PET-OMat-S (machine-learned potential) gives CaLaScCu6 (P6/mmm) (remark: without LO-TO splitting) a highest optical phonon frequency at Γ of 245 1/cm.